Calculations on ordered InSe0.5S0.5 (Pm) (ordering with Pm symmetry, 61% of pairs unlike) with PET-MAD-S 1.6+D3(BJ) (machine-learned potential) yield an E_rel (reference: Pm ordering, 50% unlike pairs) of -1.749 meV per atom. With revTPSS, we obtain for Sn4S5Se3 (Pm) (Pm order with 46% unlike pairs) (remark: doubtful: it includes the strain energy of another functional's geometry) an E_rel (reference: Pm ordering, 50% unlike pairs) of 0.140 meV per atom. Calculations on InGa2As3 (Cm) with PBE0 (remark: doubtful: it includes the strain energy of another functional's geometry) yield an E_rel (reference: Pm ordering, 50% unlike pairs) of 7.347 meV per atom. Calculations on BAlSbAs (Cm) with DFT-LDA (remark: doubtful: it includes the strain energy of another functional's geometry) yield an E_rel (reference: Pm ordering, 50% unlike pairs) of -38.88 meV per atom. With GFN1-xTB (tight binding), we obtain for Mo4S5Se3 (Pm) (Pm order with 35% unlike pairs) (remark: doubtful: it relaxed to a cell whose proportions differ from the given one's by over 8%) an E_rel (reference: Pm ordering, 50% unlike pairs) of 4.795 meV per atom. With LAK, we obtain for HfTaN (Pm) (ordering with Pm symmetry, 42% of pairs unlike) (remark: doubtful: it includes the strain energy of another functional's geometry) an E_rel (reference: Pm ordering, 50% unlike pairs) of 4.854 meV per atom.